DFT results

HSEsol predicts that PbSn<sub>2</sub>ZnS<sub>4</sub> (#8) (remark: without LO-TO splitting) has an ω<sub>max</sub>(Γ) of 327 cm^-1.
DFT (PBEsol) predicts that MgSe (magnesium selenide) (#160) (remark: without LO-TO splitting) has an ω<sub>max</sub>(Γ) of 308 cm^-1.
DFT (PBEsol) predicts that Au<sub>3</sub>PtGa<sub>4</sub> (#123) (remark: without LO-TO splitting) has an ω<sub>max</sub>(Γ) of 197 cm^-1.
r2SCAN meta-GGA gives NaK<sub>3</sub>ZrSe<sub>4</sub> (#215) (lattice fixed to that of NaAg<sub>3</sub>ZrSe<sub>4</sub>) (remark: without LO-TO splitting) an ω<sub>max</sub>(Γ) of 351 cm^-1.